Simulation summary

WNbZrHf2C5 (space group R3m, No. 160) was studied in r²SCAN, where its volume per atom equals 12 Å³ per atom.
Al12Ru4Sc3 (space group P6_3/mmc, No. 194) was studied in r²SCAN, where its shear modulus G equals 79 GPa and its Young's modulus equals 199 GPa.